First-principles data

Al5 Li1 Ni1 (No. 123) was studied in PBEsol with the coupling to phonons, where its Sommerfeld coefficient equals 7.20 mJ/(mol K²).
Os1 Ta1 V2 (No. 225) was studied in PBEsol with the coupling to phonons, where its Sommerfeld coefficient equals 4.90 mJ/(mol K²).
Be2 Co1 Cu1 (No. 123) was studied in PBEsol with the coupling to phonons, where its Sommerfeld coefficient equals 2.49 mJ/(mol K²).
Al1 Li1 Pt1 Zn1 (No. 216) was studied in PBEsol with the coupling to phonons, where its Sommerfeld coefficient equals 3.68 mJ/(mol K²).